First-principles data

According to DFT-r2SCAN, diffusion of the Cu self-interstitial along the coincidence interface of Al-terminated θ-CuAl2(001) with TiN(001) (matched at 1:4 surface cells, rotated by 0°, TiN strained by 0.3% and 0.3%) (remark: this method missed its lab check; an idealized interface) has an energy of the defect at the boundary minus that of the same defect in bulk CuAl2 of -1.54 eV. At the DFT-PBEsol level, diffusion of the Al vacancy along the metastable form of the coincidence interface of Al-terminated θ-CuAl2(001) with Ta-terminated WC-type TaN(0001) (matched at 3:15 surface cells, rotated by 15°, TaN strained by 0.1% and -3.7%) (remark: the same calculation in r2SCAN missed its lab check; an idealized interface; may depend on the cell's width; the clean interface may be only metastable) shows an energy of the defect at the boundary minus that of the same defect in bulk CuAl2 of -1.18 eV. According to RPBE, diffusion of the Cu self-interstitial along the metastable form of the Σ5 (310)[001] symmetric tilt grain boundary in θ-CuAl2 (remark: not checked against measurements; metastable, as the host can rebuild around the defect) has an energy of the defect at the boundary minus that of the same defect in bulk CuAl2 of -1.03 eV.